DFT results

K5Au4Cd4 intermetallic (I4/m, tetragonal) by r²SCAN, harmonic -> 1D u_rms(Au) at 298 K (r2SCAN) 0.169 Å